DFT results

| Crystal | Space group | Case | Functional | Remark | Result |
|---|---|---|---|---|---|
| BaSr8Ca4 | #87 | - | optB88-vdW | doubtful: it includes the strain energy of another functional's geometry | formation energy 0.03 eV/atom |
| LiSrAs | #62 | (010) slab, 11.2 Å thick layer | HSE06 | - | computed minimum direct energy gap 1.537 eV |